formula & space group & theory & result \\
\hline
SnMg$_{2}$S$_{3}$O & Cm, monoclinic & r2SCAN & hole effective mass m$_{h}$* harmonically averaged over directions 0.604 m_e \\
In$_{6}$Te$_{3}$Se$_{2}$S & P1, triclinic & r²SCAN+D3(BJ) & hole effective mass m$_{h}$* harmonically averaged over directions 0.287 m_e; highest Gamma-point phonon wavenumber of the calculated cell 257.4 1/cm; excess enthalpy over a mechanical mixture of Cm In$_{2}$TeSe and Cm In$_{2}$TeS -0.182 meV per atom \\